Formula, Symmetry, Case, Theory, Remark, Result
gas-phase reaction RuCp2 + SiCl(OSiH3)3 → RuCpCl + Si(OSiH3)3(cyclo[CHCHCHCHCH]), -, second reactant: a molecular model of a chloride; surface modeled: silica, ωB97X-D3(BJ), -, reaction entropy at 298 K and 1 bar 35.8 J/(mol K); zero-point contribution to the reaction enthalpy -3.0 kJ/mol
aqueous equilibrium [La(H2O)9]³⁺ + C2H4O7P2⁴⁻ ⇌ [La(C2H4O7P2)(H2O)5]⁻ + 4 H2O, -, "ligand, in any protonation state: 1-hydroxyethane-1,1-diphosphonate", PBE0-D3(BJ)/SMD//B3LYP-D4 with no outer waters, the same calculation in ωB97M-V/SMD missed its lab check; the method's mean absolute error on like measurements is 8.8 log units, log10 of the binding constant at 25 °C 29.8
a single Cu adatom on Co(0001) with Pd in a quarter of its top layer, -, -, transition-state theory on RPBE, not checked against measurements; the added element's arrangement is assumed, rate per path of hopping in the easiest direction (25 °C) 3.5e+07 s⁻¹; rate per path of hopping in the easiest direction (100 °C) 3e+08 s⁻¹; rate per path of hopping in the easiest direction (250 °C) 3.6e+09 s⁻¹; rate per path of hopping in the easiest direction (400 °C) 1.4e+10 s⁻¹
"breaking of the Ga-O bond in a cluster model of Ga2O3, Ga(OH)F(H2O)-OGa(OH)2(H2O), on reaction with F⁻ in the aqueous phase", -, "extra explicit waters: 3, etchant: 1 M, path: new group binds to the metal first", ωB97M-V/SMD//B3LYP-D4, "this method missed its lab check; includes the metal's uptake of water; the metal may hold too few waters; forms with a further bridge, which can be much lower, were left out", "Gibbs energy of the reactant complex relative to the separated reactants (25 °C) -2.2 kJ/mol; Gibbs energy of the first transition state relative to the separated reactants (Ga-F forms and H transfer, 25 °C) 2.1 kJ/mol; Gibbs energy of the intermediate relative to the separated reactants (with the bond whole and a new group other than water on the metal, 25 °C) -21.8 kJ/mol; Gibbs energy of the second transition state relative to the separated reactants (Ga-O breaks, 25 °C) 5.3 kJ/mol; Gibbs energy of the product complex relative to the separated reactants (25 °C) -8.3 kJ/mol"
zinc-blende ZnSe, -, germanium incorporated on the selenium sublattice, DFT (r2SCAN), -, "distance from the Ge atom to its nearest neighbour, Zn (charge +2) 2.41 Å; displacement of the Ge atom from the lattice site (charge +2) 1.59 Å; distance from the Ge atom to its nearest neighbour, Zn (charge -1) 2.32 Å; displacement of the Ge atom from the lattice site (charge -1) 0.10 Å"
the gas-phase dissociation MoCl3I⁺ → MoCl3⁺ + I, -, -, ωB97M-V//ωB97X-D3(BJ), not checked against measurements, dissociation energy at 0 K 2.32 eV
Lu-doped polar orthorhombic HfO2 (Pca2₁) with Lu on 12.5% of cation sites and charge-compensating vacancies on 3.12% of O sites, -, "fully relaxed, one Hf28Lu4O62 special quasirandom structure (SQS), single-domain, x_1 along the long axis and x_3 along P, with P referenced to fluorite", DFT (r2SCAN), not checked against measurements, elastic constant C11 349 GPa; elastic constant C22 389 GPa; elastic constant C33 396 GPa; elastic constant C23 131 GPa; elastic constant C13 111 GPa; elastic constant C12 142 GPa
zinc-blende BN, -, carbon incorporated on the nitrogen sublattice, r²SCAN with HSE06 band edges + a polaron self-interaction correction, may be too deep; the host's gap may be too narrow; this method missed its lab check, transition level above valence band (0/-1) 1.31 eV; transition level below conduction band (0/-1) 4.48 eV
β-Ga2O3, "C2/m, #12", "complex of nitrogen incorporated on the oxygen sublattice and magnesium incorporated on the gallium sublattice, most stable geometry for each charge state", DD-r²SCAN, the supercell may bias an open shell's anisotropy; not checked against measurements, "lowest principal value of the elastic dipole (positive if it expands the crystal) (charge +3, Fermi level at the valence band top) 6.5 eV; middle principal value of the elastic dipole (positive if it expands the crystal) (charge +3, Fermi level at the valence band top) 15.6 eV; highest principal value of the elastic dipole (positive if it expands the crystal) (charge +3, Fermi level at the valence band top) 24.9 eV"
FeCl2 in its bulk form, C2/m, etch reaction FeCl2(s) + PMe3(g) → FeCl2(PMe3)(g), rev-vdW-DF2//r²SCAN+rVV10, only r2SCAN+rVV10 has a lab check's verdict, overall reaction energy per atom removed 0.51 eV
normal spinel MgAl2O4, -, boron interstitial, G₀W₀@r²SCAN + r²SCAN relaxation energies, a lower state may be missing; the host's gap may be too narrow; not converged with the cell's size; not checked against measurements, transition level above valence band (+1/0) 6.15 eV
surface reaction MoOCl4* + Al* ⟶ MoOCl3* + AlCl* on the Mo(110) slab, -, -, optB88-vdW//rev-vdW-DF2, "the same calculation in rev-vdW-DF2 missed its lab check; the barrier may be too low, as DFT didn't follow the whole path; no saddle was found on the path", energy of the proposed path's top above the separately adsorbed reactants 0.00 eV